Simulation summary

compound  space group  functional  electron effective mass [m_e]
Yb2Zn(SO4)2(TeO3)2  P-1  r²SCAN  37.00
monazite-type LaAsO4  P21/c  r²SCAN  0.59
AgMn6(P3O10)(P2O7)2  P21/m  r2SCAN+U  1.20
RaGdAgS3  C2/m  r2SCAN+rVV10  0.50
BaBiRuO6  P312  r²SCAN  3.90
BiMn7O12  Cm  HSE  0.87
C10H10BrClN2OS  P-1  r2SCAN+rVV10  2.40
Nb3SBr6Cl  P3m1  r2SCAN+rVV10  3.10
AgBiCoF6  P-31c  r2SCAN+U  1.40
K6O2BrCl  Cmmm  r2SCAN+rVV10  0.42
C10H9BrO5  P-1  r2SCAN+rVV10  2.80
α-(UO2)2(C2O4)(OH)2·2H2O  -  r2SCAN+rVV10  42.00
RbTh2(PO4)3  C2/c  r²SCAN  29.00
KAg2SbS3  P-1  r²SCAN  1.80
PuTaN3  Pnma  r²SCAN  2.10
Pb2V3O9  Cc  r2SCAN+U  3.80
CsPbBiI6  P312  r2SCAN+rVV10  1.30
Sr2MgAs2  Ibam  r2SCAN+rVV10  0.46
Rb2NpSnSe4  P2/m  r2SCAN+rVV10  6.40
PrTm3S6  P21/m  r²SCAN  0.68
CaIn2As2O7  R32  r²SCAN  1.00
In2Te2Se  I41md  r2SCAN+rVV10  0.32
Ba2MnN3  Cmce  r²SCAN  1.80
Eu4Mg3H14  P-62m  r²SCAN  1.10